Calculated properties

| Formula | Space group | Functional | Result |
|---|---|---|---|
| TiW3 | P2/m | PBEsol+DMFT | largest local d moment surviving at long times in the paramagnet 0.170 μ_B; largest instantaneous d-electron local moment 1.597 μ_B; quasiparticle mass enhancement 1.079 |
| Gd2MnCo2 | Immm | PBEsol+DMFT | largest local d moment surviving at long times in the paramagnet 2.778 μ_B; largest instantaneous d-electron local moment 3.146 μ_B |